Relaxed structures from a DFT study of the reaction O-H* + O-In(acac)2* → (O)2In(acac)* + Hacac (later ligand exchange; following O-H* + In(acac)3 → O-In(acac)2* + Hacac; the grafted In is bonded to one O and one OH of the surface) on hydroxylated bixbyite In2O3(111), with 3.4 bridging OH per nm²

They can include metastable forms and reference structures, such as a clean host or a free molecule. Learned potentials proposed many of the starting structures, and made any amorphous part.

A slab (C10H25In49O82), relaxed in r2SCAN+rVV10 with the first 49 atoms held:
166
Lattice="14.3236 0 0 -7.1618 12.4046 0 0 0 27.5" pbc="T T F"
H 4.276 0.312 6.001
H 11.913 3.546 6
H 5.291 8.563 6
H 0.086 6.326 6.257
H -1.729 9.163 6.256
H 1.632 9.319 6.257
O 4.125 0.157 6.938
O 12.12 3.493 6.937
O 5.232 8.755 6.94
O -0.043 6.332 7.211
O 1.694 9.202 7.21
O -1.659 9.272 7.21
O 3.449 5.996 7.621
O -3.697 6.417 7.621
O 0.241 12.394 7.621
O 8.838 3.029 7.812
O 5.363 3.233 7.812
O 7.277 6.14 7.812
O 10.528 0.131 7.859
O 2.008 3.218 7.858
O 8.942 9.053 7.859
In -1.904 5.331 8.169
In 3.492 8.091 8.17
In -1.595 11.385 8.169
In 3.666 1.933 8.328
In 7.031 1.986 8.265
In 10.812 2.209 8.328
In 9.084 5.096 8.264
In 5.364 5.319 8.264
In 7 8.26 8.328
In -0.003 8.269 8.389
In 1.7 5.216 8.525
In -3.497 8.32 8.525
In 1.79 11.269 8.525
In 0.347 2.245 8.673
In -5.394 10.978 8.673
In 5.04 11.583 8.672
O 1.87 0.644 8.817
O 12.826 1.298 8.816
O 6.782 10.46 8.818
O -0.257 4.351 9.133
O 3.517 10.007 9.134
O -3.268 10.448 9.133
O 5.279 0.783 9.196
O 11.002 4.181 9.196
O 5.197 7.437 9.195
O -1.653 7.294 9.305
O 1.667 7.327 9.305
O -0.021 10.185 9.306
O 7.328 2.221 10.342
O 5.448 4.938 10.328
O 8.724 5.185 10.341
O 10.539 1.835 10.548
O 3.479 2.351 10.522
O 7.449 8.2 10.519
O 1.941 4.889 10.683
O -3.902 8.279 10.695
O 1.957 11.652 10.711
O 0.301 2.029 10.837
O -5.549 11.139 10.833
O 5.259 11.645 10.838
In 12.546 1.354 11.14
In 2.057 0.869 11.166
In 5.391 1.306 11.189
In 10.499 4.034 11.211
In 5.561 7.078 11.213
In 6.889 10.174 11.16
In 0.005 4.149 11.304
In -3.581 10.337 11.319
In 3.578 10.334 11.322
In 7.158 4.114 11.363
In 0.268 10.481 11.439
In 8.775 1.181 11.544
In 3.811 4.227 11.464
In 1.777 6.932 11.452
In 8.903 6.979 11.462
In -2.064 7.391 11.458
O -0.296 6.264 11.769
O 1.86 9.035 11.781
O -1.59 9.54 11.791
O -1.922 3.405 11.921
O 5.187 9.044 11.959
O -3.258 12.387 11.96
O 6.862 0.054 12.094
O 10.834 5.92 12.133
O 3.754 6.425 12.119
O 5.597 3.039 12.389
O 8.886 3.255 12.397
O 6.992 6.012 12.37
O 12.66 0.969 13.246
O 7.247 10.446 13.249
O 1.647 0.983 13.292
O 0.284 3.98 13.47
O 3.311 4.08 13.468
O 9.023 7.474 13.463
O -3.875 10.184 13.486
O 3.555 10.677 13.484
O 9.066 0.738 13.669
O 1.478 6.999 13.801
O -1.871 7.625 13.8
O 0.367 10.263 13.915
In -0.35 6.042 13.952
In 2.106 9.096 13.952
In -1.781 9.684 13.969
In -1.652 3.063 14.08
In -3.744 12.338 14.132
In 7.121 0.08 14.211
In 5.373 9.474 14.152
In 7.162 12.376 14.178
In 3.483 6.071 14.316
In 10.648 6.342 14.328
In 10.977 0.186 14.446
In 7.278 6.294 14.437
In 1.868 2.933 14.484
In 8.95 2.951 14.479
In 5.184 3.196 14.455
In 8.741 9.296 14.46
O 3.792 8.143 14.735
O -2.001 5.064 14.78
O -1.853 11.616 14.795
O 7.006 2.137 14.903
O 8.942 5.043 14.898
O 5.455 5.254 14.91
O 3.656 1.845 15.043
O 10.9 2.323 14.969
O 6.907 8.285 15.032
O 0.004 1.955 15.328
O 5.588 11.411 15.265
O -5.482 11.394 15.381
O 2.169 4.801 15.7
O -4.111 8.112 15.705
H -0.295 1.807 16.25
H -5.673 11.493 16.328
O 3.237 12.047 16.476
H 2.356 4.762 16.642
H -4.302 7.94 16.631
H 9.999 0.385 16.942
H 11.877 3.69 16.944
H 5.172 6.694 16.869
In 5.174 11.484 17.314
O 12.937 1.184 17.547
O 4.79 9.4 17.475
H -0.822 3.664 17.616
H -4.606 10.056 17.839
O 7.229 10.997 17.836
C -1.871 3.475 17.852
C 5.019 7.102 17.876
C 5.569 8.494 17.901
H 3.945 7.127 18.065
C 12.252 2.037 18.213
C 7.635 9.861 18.275
C 6.889 8.69 18.355
H -2.197 4.149 18.642
H 5.521 6.445 18.584
H 7.402 7.813 18.726
C -5.245 9.838 18.7
H -4.95 8.881 19.126
C 11.346 1.71 19.23
O 4.444 11.748 19.314
H -5.072 10.631 19.43
H 10.844 2.535 19.714
C 11.114 0.429 19.756
H 2.228 12.038 20.704
C 10.228 0.284 20.96
H 9.852 1.236 21.327
H 3.625 12.186 21.751

A slab (C10H25In49O82), relaxed in r2SCAN+rVV10 with the first 49 atoms held:
166
Lattice="14.3236 0 0 -7.1618 12.4046 0 0 0 27.5" pbc="T T F"
H 4.276 0.312 6.001
H 11.913 3.546 6
H 5.291 8.563 6
H 0.086 6.326 6.257
H -1.729 9.163 6.256
H 1.632 9.319 6.257
O 4.125 0.157 6.938
O 12.12 3.493 6.937
O 5.232 8.755 6.94
O -0.043 6.332 7.211
O 1.694 9.202 7.21
O -1.659 9.272 7.21
O 3.449 5.996 7.621
O -3.697 6.417 7.621
O 0.241 12.394 7.621
O 8.838 3.029 7.812
O 5.363 3.233 7.812
O 7.277 6.14 7.812
O 10.528 0.131 7.859
O 2.008 3.218 7.858
O 8.942 9.053 7.859
In -1.904 5.331 8.169
In 3.492 8.091 8.17
In -1.595 11.385 8.169
In 3.666 1.933 8.328
In 7.031 1.986 8.265
In 10.812 2.209 8.328
In 9.084 5.096 8.264
In 5.364 5.319 8.264
In 7 8.26 8.328
In -0.003 8.269 8.389
In 1.7 5.216 8.525
In -3.497 8.32 8.525
In 1.79 11.269 8.525
In 0.347 2.245 8.673
In -5.394 10.978 8.673
In 5.04 11.583 8.672
O 1.87 0.644 8.817
O 12.826 1.298 8.816
O 6.782 10.46 8.818
O -0.257 4.351 9.133
O 3.517 10.007 9.134
O -3.268 10.448 9.133
O 5.279 0.783 9.196
O 11.002 4.181 9.196
O 5.197 7.437 9.195
O -1.653 7.294 9.305
O 1.667 7.327 9.305
O -0.021 10.185 9.306
O 7.327 2.221 10.342
O 5.448 4.938 10.328
O 8.724 5.185 10.34
O 10.539 1.835 10.548
O 3.478 2.351 10.523
O 7.449 8.2 10.518
O 1.941 4.889 10.683
O -3.901 8.279 10.695
O 1.957 11.653 10.711
O 0.301 2.03 10.837
O -5.549 11.139 10.833
O 5.26 11.645 10.838
In 12.546 1.354 11.139
In 2.057 0.869 11.166
In 5.39 1.306 11.19
In 10.498 4.034 11.211
In 5.561 7.078 11.213
In 6.89 10.174 11.161
In 0.005 4.149 11.304
In -3.581 10.337 11.319
In 3.578 10.334 11.323
In 7.158 4.113 11.363
In 0.268 10.481 11.439
In 8.775 1.181 11.544
In 3.81 4.227 11.465
In 1.777 6.933 11.453
In 8.903 6.979 11.462
In -2.064 7.391 11.458
O -0.296 6.266 11.77
O 1.86 9.035 11.781
O -1.59 9.539 11.791
O -1.922 3.406 11.919
O 5.187 9.043 11.959
O -3.259 12.387 11.96
O 6.862 0.055 12.093
O 10.835 5.92 12.133
O 3.754 6.425 12.12
O 5.596 3.039 12.389
O 8.885 3.256 12.396
O 6.992 6.011 12.37
O 12.66 0.969 13.245
O 7.248 10.446 13.249
O 1.647 0.984 13.292
O 0.284 3.981 13.469
O 3.311 4.081 13.469
O 9.023 7.474 13.462
O -3.874 10.183 13.487
O 3.555 10.677 13.484
O 9.066 0.738 13.668
O 1.478 6.999 13.803
O -1.872 7.626 13.804
O 0.367 10.264 13.913
In -0.349 6.043 13.954
In 2.106 9.097 13.952
In -1.781 9.685 13.969
In -1.651 3.063 14.078
In -3.744 12.338 14.133
In 7.122 0.081 14.211
In 5.374 9.474 14.152
In 7.162 12.376 14.179
In 3.482 6.071 14.318
In 10.648 6.344 14.329
In 10.977 0.186 14.446
In 7.278 6.293 14.436
In 1.867 2.933 14.484
In 8.949 2.952 14.479
In 5.183 3.195 14.456
In 8.741 9.295 14.461
O 3.792 8.143 14.736
O -2.002 5.064 14.778
O -1.852 11.618 14.794
O 7.006 2.138 14.902
O 8.942 5.043 14.901
O 5.455 5.254 14.909
O 3.656 1.845 15.043
O 10.9 2.324 14.965
O 6.907 8.284 15.031
O 0.004 1.957 15.328
O 5.589 11.412 15.265
O -5.481 11.395 15.38
O 2.167 4.801 15.699
O -4.119 8.111 15.71
H -0.298 1.814 16.25
H -5.672 11.496 16.326
O 3.239 12.046 16.476
H 2.344 4.766 16.643
H -4.337 7.929 16.629
H 10.001 0.382 16.945
H 11.881 3.682 16.91
H 5.242 6.69 16.888
In 5.178 11.492 17.315
O 12.924 1.197 17.544
O 4.811 9.405 17.482
H -0.847 3.688 17.651
C -1.902 3.484 17.843
H -4.589 10.039 17.817
O 7.239 11.02 17.832
C 5.058 7.11 17.885
C 5.597 8.506 17.909
H 3.98 7.129 18.041
C 12.229 2.046 18.206
C 7.654 9.889 18.276
C 6.916 8.712 18.362
H -2.273 4.16 18.611
H 5.544 6.466 18.617
H 7.435 7.841 18.738
C -5.225 9.877 18.694
C 11.321 1.713 19.219
H -4.935 8.941 19.169
O 4.442 11.753 19.313
H -5.038 10.707 19.378
C 11.099 0.432 19.748
H 10.808 2.535 19.699
H 2.216 12.025 20.692
C 10.208 0.281 20.949
H 9.821 1.231 21.31
H 3.608 12.193 21.744

A slab (C10H25In49O82), relaxed in r2SCAN+rVV10 with the first 49 atoms held:
166
Lattice="14.3236 0 0 -7.1618 12.4046 0 0 0 27.5" pbc="T T F"
H 4.276 0.312 6.001
H 11.913 3.546 6
H 5.291 8.563 6
H 0.086 6.326 6.257
H -1.729 9.163 6.256
H 1.632 9.319 6.257
O 4.125 0.157 6.938
O 12.12 3.493 6.937
O 5.232 8.755 6.94
O -0.043 6.332 7.211
O 1.694 9.202 7.21
O -1.659 9.272 7.21
O 3.449 5.996 7.622
O -3.696 6.416 7.621
O 0.241 12.394 7.621
O 8.838 3.029 7.812
O 5.363 3.233 7.812
O 7.277 6.14 7.812
O 10.528 0.13 7.859
O 2.008 3.218 7.858
O 8.942 9.052 7.859
In -1.904 5.331 8.169
In 3.492 8.091 8.17
In -1.595 11.385 8.169
In 3.666 1.933 8.328
In 7.031 1.986 8.265
In 10.812 2.209 8.328
In 9.084 5.096 8.264
In 5.364 5.319 8.264
In 7 8.26 8.328
In -0.003 8.269 8.389
In 1.7 5.216 8.525
In -3.497 8.32 8.525
In 1.79 11.269 8.525
In 0.347 2.245 8.673
In -5.394 10.978 8.673
In 5.04 11.583 8.672
O 1.87 0.644 8.817
O 12.826 1.298 8.816
O 6.782 10.46 8.818
O -0.257 4.351 9.133
O 3.517 10.007 9.134
O -3.268 10.448 9.133
O 5.279 0.783 9.196
O 11.002 4.181 9.196
O 5.198 7.437 9.195
O -1.653 7.294 9.305
O 1.667 7.327 9.305
O -0.021 10.185 9.306
O 7.328 2.222 10.342
O 5.448 4.938 10.328
O 8.724 5.186 10.34
O 10.539 1.835 10.548
O 3.478 2.351 10.523
O 7.449 8.201 10.519
O 1.942 4.889 10.683
O -3.902 8.279 10.695
O 1.956 11.653 10.711
O 0.301 2.03 10.837
O -5.549 11.14 10.833
O 5.259 11.645 10.838
In 12.546 1.354 11.139
In 2.057 0.87 11.166
In 5.39 1.306 11.19
In 10.499 4.035 11.211
In 5.562 7.079 11.213
In 6.89 10.175 11.161
In 0.006 4.149 11.303
In -3.581 10.338 11.319
In 3.578 10.334 11.322
In 7.158 4.114 11.362
In 0.268 10.481 11.441
In 8.775 1.181 11.544
In 3.811 4.227 11.465
In 1.778 6.933 11.452
In 8.903 6.979 11.463
In -2.063 7.391 11.458
O -0.294 6.265 11.768
O 1.86 9.035 11.78
O -1.591 9.54 11.791
O -1.921 3.406 11.919
O 5.187 9.044 11.959
O -3.259 12.388 11.96
O 6.861 0.055 12.093
O 10.835 5.92 12.133
O 3.755 6.425 12.12
O 5.597 3.039 12.389
O 8.885 3.257 12.396
O 6.993 6.012 12.37
O 12.661 0.968 13.245
O 7.247 10.447 13.25
O 1.646 0.984 13.294
O 0.285 3.981 13.469
O 3.312 4.081 13.469
O 9.024 7.473 13.465
O -3.876 10.184 13.487
O 3.554 10.677 13.483
O 9.065 0.738 13.667
O 1.479 6.999 13.802
O -1.869 7.625 13.801
O 0.366 10.263 13.912
In -0.348 6.042 13.953
In 2.105 9.097 13.952
In -1.783 9.684 13.969
In -1.65 3.062 14.076
In -3.744 12.339 14.133
In 7.121 0.08 14.21
In 5.373 9.475 14.152
In 7.161 12.376 14.181
In 3.484 6.072 14.319
In 10.65 6.342 14.329
In 10.976 0.187 14.444
In 7.28 6.294 14.437
In 1.867 2.933 14.485
In 8.949 2.952 14.479
In 5.184 3.196 14.455
In 8.74 9.296 14.461
O 3.792 8.144 14.735
O -2 5.063 14.778
O -1.853 11.617 14.794
O 7.006 2.137 14.902
O 8.944 5.042 14.902
O 5.457 5.254 14.909
O 3.656 1.846 15.043
O 10.9 2.324 14.963
O 6.907 8.285 15.03
O 0.003 1.958 15.329
O 5.587 11.412 15.267
O -5.482 11.395 15.382
O 2.167 4.802 15.699
O -4.109 8.113 15.704
H -0.303 1.818 16.25
H -5.674 11.496 16.328
O 3.233 12.048 16.473
H 2.345 4.767 16.643
H -4.29 7.945 16.633
H 9.995 0.385 16.941
H 11.868 3.663 16.883
H 5.244 6.667 16.895
In 5.17 11.495 17.317
O 12.91 1.201 17.545
O 4.785 9.41 17.481
H -0.88 3.705 17.663
C -1.936 3.485 17.832
H -4.607 10.065 17.828
O 7.225 11.009 17.839
C 5.018 7.11 17.873
C 5.567 8.502 17.898
H 3.934 7.141 17.982
C 12.209 2.047 18.204
C 6.89 8.697 18.345
C 7.634 9.87 18.269
H -2.338 4.163 18.581
H 5.465 6.477 18.64
H 7.405 7.818 18.709
C -5.246 9.847 18.691
H -4.949 8.89 19.115
C 11.307 1.712 19.222
O 4.437 11.755 19.316
H -5.071 10.639 19.421
H 10.794 2.533 19.703
C 11.095 0.431 19.756
H 2.221 12.025 20.718
C 10.217 0.281 20.965
H 9.834 1.231 21.332
H 3.625 12.192 21.754

A slab (C10H25In49O82), relaxed in r2SCAN+rVV10 with the first 49 atoms held:
166
Lattice="14.3236 0 0 -7.1618 12.4046 0 0 0 27.5" pbc="T T F"
H 4.276 0.312 6.001
H 11.913 3.546 6
H 5.291 8.563 6
H 0.086 6.326 6.257
H -1.729 9.163 6.256
H 1.632 9.319 6.257
O 4.125 0.157 6.938
O 12.12 3.493 6.937
O 5.232 8.755 6.94
O -0.043 6.332 7.211
O 1.694 9.202 7.21
O -1.659 9.272 7.21
O 3.449 5.996 7.621
O -3.697 6.417 7.621
O 0.241 12.394 7.621
O 8.838 3.029 7.812
O 5.363 3.233 7.812
O 7.277 6.14 7.812
O 10.528 0.131 7.859
O 2.008 3.218 7.858
O 8.942 9.053 7.859
In -1.904 5.331 8.169
In 3.492 8.091 8.17
In -1.595 11.385 8.169
In 3.666 1.933 8.328
In 7.031 1.986 8.265
In 10.812 2.209 8.328
In 9.084 5.096 8.264
In 5.364 5.319 8.264
In 7 8.26 8.328
In -0.003 8.269 8.389
In 1.7 5.216 8.525
In -3.497 8.32 8.525
In 1.79 11.269 8.525
In 0.347 2.245 8.673
In -5.394 10.978 8.673
In 5.04 11.583 8.672
O 1.87 0.644 8.817
O 12.826 1.298 8.816
O 6.782 10.46 8.818
O -0.257 4.351 9.133
O 3.517 10.007 9.134
O -3.268 10.448 9.133
O 5.279 0.783 9.196
O 11.002 4.181 9.196
O 5.197 7.437 9.195
O -1.653 7.294 9.305
O 1.667 7.327 9.305
O -0.021 10.185 9.306
O 7.328 2.221 10.342
O 5.448 4.938 10.328
O 8.724 5.185 10.341
O 10.538 1.835 10.548
O 3.479 2.351 10.522
O 7.449 8.2 10.519
O 1.941 4.889 10.683
O -3.902 8.279 10.695
O 1.957 11.653 10.711
O 0.301 2.03 10.837
O -5.549 11.14 10.832
O 5.259 11.645 10.838
In 12.546 1.354 11.139
In 2.057 0.87 11.166
In 5.391 1.306 11.189
In 10.499 4.034 11.211
In 5.562 7.078 11.213
In 6.89 10.174 11.16
In 0.005 4.149 11.303
In -3.581 10.338 11.319
In 3.578 10.334 11.322
In 7.158 4.114 11.363
In 0.268 10.481 11.44
In 8.775 1.18 11.544
In 3.811 4.227 11.465
In 1.778 6.933 11.452
In 8.903 6.979 11.463
In -2.063 7.391 11.458
O -0.295 6.265 11.769
O 1.86 9.035 11.781
O -1.59 9.54 11.791
O -1.922 3.405 11.919
O 5.187 9.043 11.959
O -3.259 12.388 11.96
O 6.862 0.055 12.093
O 10.835 5.92 12.133
O 3.755 6.425 12.119
O 5.597 3.039 12.389
O 8.886 3.256 12.397
O 6.993 6.012 12.37
O 12.66 0.968 13.245
O 7.247 10.446 13.248
O 1.646 0.985 13.292
O 0.284 3.981 13.468
O 3.311 4.081 13.469
O 9.024 7.474 13.464
O -3.875 10.184 13.486
O 3.555 10.677 13.484
O 9.065 0.737 13.669
O 1.479 7 13.802
O -1.87 7.625 13.802
O 0.366 10.263 13.914
In -0.348 6.042 13.953
In 2.105 9.097 13.953
In -1.783 9.684 13.969
In -1.651 3.062 14.077
In -3.744 12.339 14.132
In 7.121 0.08 14.211
In 5.374 9.474 14.151
In 7.162 12.376 14.178
In 3.483 6.072 14.318
In 10.649 6.342 14.329
In 10.977 0.186 14.447
In 7.279 6.293 14.437
In 1.867 2.933 14.484
In 8.95 2.951 14.48
In 5.184 3.196 14.455
In 8.741 9.296 14.461
O 3.792 8.144 14.737
O -2.001 5.063 14.778
O -1.853 11.617 14.794
O 7.006 2.137 14.902
O 8.944 5.043 14.903
O 5.455 5.255 14.909
O 3.656 1.846 15.043
O 10.9 2.323 14.966
O 6.907 8.285 15.031
O 0.003 1.957 15.328
O 5.59 11.411 15.266
O -5.481 11.397 15.379
O 2.166 4.802 15.698
O -4.111 8.115 15.706
H -0.3 1.816 16.249
H -5.676 11.502 16.324
O 3.24 12.039 16.476
H 2.343 4.766 16.642
H -4.305 7.946 16.632
H 9.997 0.371 16.948
H 11.861 3.675 16.897
H 5.229 6.71 16.879
In 5.182 11.493 17.317
O 12.917 1.202 17.543
O 4.829 9.404 17.493
H -0.871 3.699 17.645
C -1.925 3.486 17.834
H -4.571 10.109 17.814
O 7.247 11.037 17.832
C 5.094 7.111 17.891
C 5.626 8.51 17.911
H 4.025 7.122 18.101
C 12.216 2.048 18.201
C 7.674 9.908 18.269
C 6.947 8.725 18.353
H -2.306 4.163 18.596
H 5.617 6.457 18.587
H 7.475 7.856 18.722
C -5.204 9.908 18.685
H -4.897 8.963 19.131
C 11.31 1.713 19.216
O 4.445 11.755 19.315
H -5.032 10.719 19.394
C 11.097 0.432 19.749
H 10.793 2.533 19.693
H 2.226 12.012 20.702
C 10.211 0.279 20.952
H 9.814 1.227 21.308
H 3.619 12.203 21.749

A slab (C5H17In49O80), relaxed in r2SCAN+rVV10 with the first 49 atoms held:
151
Lattice="14.3236 0 0 -7.1618 12.4046 0 0 0 27.5" pbc="T T F"
H 4.276 0.312 6.001
H 11.913 3.546 6
H 5.291 8.563 6
H 0.086 6.326 6.257
H -1.729 9.163 6.256
H 1.632 9.319 6.257
O 4.125 0.157 6.938
O 12.12 3.493 6.937
O 5.232 8.755 6.94
O -0.043 6.332 7.211
O 1.694 9.202 7.21
O -1.659 9.272 7.21
O 3.449 5.996 7.621
O -3.697 6.417 7.621
O 0.241 12.394 7.621
O 8.838 3.029 7.812
O 5.363 3.233 7.812
O 7.277 6.14 7.812
O 10.528 0.131 7.859
O 2.008 3.218 7.858
O 8.942 9.053 7.859
In -1.904 5.331 8.169
In 3.492 8.091 8.17
In -1.595 11.385 8.169
In 3.666 1.933 8.328
In 7.031 1.986 8.265
In 10.812 2.209 8.328
In 9.084 5.096 8.264
In 5.364 5.319 8.264
In 7 8.26 8.328
In -0.003 8.269 8.389
In 1.7 5.216 8.525
In -3.497 8.32 8.525
In 1.79 11.269 8.525
In 0.347 2.245 8.673
In -5.394 10.978 8.673
In 5.04 11.583 8.672
O 1.87 0.644 8.817
O 12.826 1.298 8.816
O 6.782 10.46 8.818
O -0.257 4.351 9.133
O 3.517 10.007 9.134
O -3.268 10.448 9.133
O 5.279 0.783 9.196
O 11.002 4.181 9.196
O 5.197 7.437 9.195
O -1.653 7.294 9.305
O 1.667 7.327 9.305
O -0.021 10.185 9.306
O 7.334 2.217 10.345
O 5.451 4.936 10.331
O 8.729 5.18 10.349
O 10.537 1.836 10.546
O 3.488 2.354 10.516
O 7.445 8.19 10.514
O 1.945 4.889 10.681
O -3.903 8.285 10.701
O 1.958 11.65 10.717
O 0.312 2.034 10.83
O -5.552 11.138 10.831
O 5.243 11.65 10.833
In 2.076 0.868 11.149
In 12.553 1.374 11.104
In 6.871 10.161 11.133
In 5.396 1.303 11.192
In 10.503 4.039 11.219
In 5.56 7.067 11.213
In 0.006 4.152 11.307
In -3.585 10.343 11.325
In 3.573 10.327 11.313
In 7.165 4.109 11.372
In 0.262 10.482 11.44
In 3.812 4.223 11.473
In 1.781 6.928 11.453
In 8.901 6.983 11.479
In -2.066 7.395 11.462
In 8.781 1.177 11.556
O -0.295 6.272 11.762
O 1.856 9.038 11.786
O -1.593 9.549 11.802
O -1.921 3.409 11.932
O 5.152 9.028 11.945
O -3.245 12.381 11.961
O 6.882 0.062 12.103
O 10.824 5.929 12.14
O 3.754 6.419 12.132
O 5.6 3.035 12.39
O 8.898 3.228 12.412
O 6.999 6.01 12.374
O 12.709 0.982 13.189
O 7.185 10.419 13.195
O 1.683 0.99 13.263
O 0.298 3.997 13.46
O 3.314 4.069 13.476
O 9.01 7.495 13.481
O -3.883 10.205 13.508
O 3.567 10.68 13.507
O 9.098 0.692 13.717
O 1.483 6.995 13.796
O -1.867 7.629 13.796
In -0.351 6.045 13.948
In 2.094 9.079 13.948
O 0.369 10.261 13.94
In -1.789 9.685 13.985
In -1.614 3.07 14.12
In -7.127 12.367 14.072
In 7.114 0.08 14.219
In 5.368 9.483 14.151
In -3.775 12.32 14.16
In 11.09 0.201 14.344
In 3.493 6.063 14.329
In 10.644 6.351 14.342
In 7.28 6.298 14.446
In 1.864 2.932 14.502
In 8.975 2.93 14.501
In 5.183 3.185 14.457
In 8.733 9.326 14.495
O -2.005 5.065 14.765
O 3.781 8.155 14.767
O -1.859 11.617 14.796
O 7.018 2.13 14.891
O 8.947 5.026 14.887
O 5.463 5.246 14.897
O 3.655 1.831 15.045
O 10.935 2.247 14.967
O 6.889 8.292 15.041
O 0.014 1.981 15.295
O 5.571 11.47 15.309
O -5.767 11.306 15.436
O 2.189 4.811 15.694
O -4.091 8.098 15.703
H -0.113 1.713 16.252
H 2.283 4.82 16.65
H -4.286 7.926 16.63
H 4.777 7.47 16.893
In 7.022 11.277 16.942
O -0.359 0.79 17.612
O 5.837 9.641 17.583
H 5.868 6.391 17.814
C 5.366 7.357 17.805
C 6.323 8.502 17.898
H 0.22 0.97 18.358
C 7.63 8.284 18.365
O -5.9 10.526 18.384
H 7.902 7.264 18.603
H -3.622 9.236 18.567
C 8.576 9.28 18.622
H 4.681 7.406 18.657
C -4.426 8.91 19.233
H -4.335 7.844 19.431
H -4.3 9.463 20.166

A slab (C5H17In49O80), relaxed in r2SCAN+rVV10 with the first 49 atoms held:
151
Lattice="14.3236 0 0 -7.1618 12.4046 0 0 0 27.5" pbc="T T F"
H 4.276 0.312 6.001
H 11.913 3.546 6
H 5.291 8.563 6
H 0.086 6.326 6.257
H -1.729 9.163 6.256
H 1.632 9.319 6.257
O 4.125 0.157 6.938
O 12.12 3.493 6.937
O 5.232 8.755 6.94
O -0.043 6.332 7.211
O 1.694 9.202 7.21
O -1.659 9.272 7.21
O 3.449 5.996 7.621
O -3.697 6.417 7.621
O 0.241 12.394 7.621
O 8.838 3.029 7.812
O 5.363 3.233 7.812
O 7.277 6.14 7.812
O 10.528 0.131 7.859
O 2.008 3.218 7.858
O 8.942 9.053 7.859
In -1.904 5.331 8.169
In 3.492 8.091 8.17
In -1.595 11.385 8.169
In 3.666 1.933 8.328
In 7.031 1.986 8.265
In 10.812 2.209 8.328
In 9.084 5.096 8.264
In 5.364 5.319 8.264
In 7 8.26 8.328
In -0.003 8.269 8.389
In 1.7 5.216 8.525
In -3.497 8.32 8.525
In 1.79 11.269 8.525
In 0.347 2.245 8.673
In -5.394 10.978 8.673
In 5.04 11.583 8.672
O 1.87 0.644 8.817
O 12.826 1.298 8.816
O 6.782 10.46 8.818
O -0.257 4.351 9.133
O 3.517 10.007 9.134
O -3.268 10.448 9.133
O 5.279 0.783 9.196
O 11.002 4.181 9.196
O 5.197 7.437 9.195
O -1.653 7.294 9.305
O 1.667 7.327 9.305
O -0.021 10.185 9.306
O 7.334 2.22 10.345
O 5.454 4.938 10.332
O 8.729 5.183 10.35
O 10.536 1.836 10.546
O 3.489 2.355 10.516
O 7.446 8.189 10.514
O 1.946 4.887 10.681
O -3.903 8.284 10.702
O 1.955 11.651 10.716
O 0.311 2.033 10.831
O -5.551 11.139 10.829
O 5.242 11.65 10.833
In 2.077 0.869 11.15
In 12.553 1.373 11.104
In 6.872 10.162 11.132
In 5.397 1.306 11.191
In 10.503 4.04 11.218
In 5.562 7.067 11.214
In 0.006 4.149 11.307
In -3.584 10.343 11.324
In 3.571 10.325 11.31
In 7.167 4.112 11.376
In 0.26 10.483 11.44
In 3.813 4.224 11.473
In 1.78 6.926 11.452
In 8.9 6.985 11.485
In -2.065 7.394 11.462
In 8.78 1.177 11.556
O -0.295 6.268 11.761
O 1.851 9.036 11.782
O -1.595 9.548 11.803
O -1.922 3.409 11.934
O 5.152 9.028 11.942
O -3.242 12.384 11.957
O 6.882 0.063 12.104
O 10.823 5.929 12.142
O 3.755 6.419 12.129
O 5.603 3.038 12.392
O 8.901 3.228 12.414
O 7.001 6.013 12.382
O 12.709 0.983 13.19
O 7.19 10.419 13.191
O 1.683 0.989 13.264
O 0.298 3.991 13.462
O 3.315 4.07 13.476
O 9.01 7.496 13.491
O -3.886 10.211 13.504
O 3.556 10.677 13.496
O 9.099 0.694 13.717
O 1.483 6.992 13.795
O -1.861 7.624 13.79
In -0.349 6.039 13.947
In 2.09 9.077 13.943
O 0.365 10.259 13.939
In -1.796 9.68 13.987
In -1.613 3.065 14.121
In 5.366 9.483 14.144
In -7.129 12.366 14.078
In 7.112 0.078 14.219
In -3.768 12.326 14.154
In 11.089 0.192 14.336
In 3.492 6.063 14.328
In 10.647 6.347 14.341
In 1.868 2.931 14.508
In 8.978 2.929 14.503
In 5.188 3.191 14.46
In 7.281 6.306 14.458
In 8.734 9.333 14.495
O -2.004 5.06 14.768
O 3.779 8.155 14.76
O -1.86 11.613 14.798
O 7.02 2.129 14.892
O 8.951 5.026 14.888
O 5.464 5.252 14.901
O 3.662 1.833 15.039
O 10.94 2.237 14.984
O 6.889 8.306 15.054
O 0.02 1.973 15.3
O 5.563 11.451 15.294
O -5.774 11.309 15.439
O 2.185 4.812 15.694
O -4.07 8.112 15.681
H -0.1 1.683 16.251
H 2.286 4.807 16.65
H -4.114 8.025 16.637
H 4.553 7.517 16.879
In 7.03 11.214 16.94
O -0.264 0.732 17.626
O 5.694 9.712 17.622
C 4.95 7.511 17.899
C 6.042 8.529 17.968
H 13.227 0.917 18.069
H 5.289 6.512 18.168
O -5.891 10.25 18.238
C 7.316 8.156 18.412
H 4.137 7.816 18.563
C 8.406 9.018 18.566
H 7.457 7.121 18.692
H -3.79 8.969 18.723
H 9.742 7.415 19.154
C -4.654 8.501 19.197
H -4.64 8.801 20.249
